Computed values

compound & symmetry & case & functional & remark & formation energy E$_f$ [eV] \\
\hline
MgO$_2$Zn & #156 & V$_{\mathrm{O}}$ (q = 0) defect (site 5 of 6), 48-atom cell, μ$_i$ = μ$_i$(pure element) & DFT (LDA) & doubtful: it includes the strain energy of another functional's geometry & 4.6 \\